First-principles data

L12 TiCo3 (Pm-3m) / DFT (PBE) / net magnetization 0.68 Bohr magnetons per atom
B1 C1 Gd1 Ni1 (P4/nmm) / r2SCAN meta-GGA / density 8.05 g/cm3 / energy relative to the most stable decomposition products -34 meV/atom / E_coh 6.16 eV per atom / N(EF) 0.19 per eV per atom
lutetium silver niobium oxide (Lu₂AgNbO₆) (Pnnm) / HSE06 hybrid DFT / heat of formation -2.83 eV per atom
SrCu3Mn4O12 (Im-3) / r2SCAN meta-GGA / heat of formation -1.79 eV per atom